| Formula | Symmetry | Case | Theory | Work function [eV] |
|---|---|---|---|---|
| tetragonal Hf2TaSi2 | P4/mbm, no. 127 | (100)-oriented surface, 6.8 Å film | HSE | 3.91 |